{"formula": "RuZnMg2O6", "sg": "R3", "case": "calculated at 600 K", "xc": "r2SCAN", "median free path (heat carriers) [nm]": 8.5, "median speed (heat carriers) [km/s]": 3.4, "median lifetime (heat carriers) [ps]": 2.1}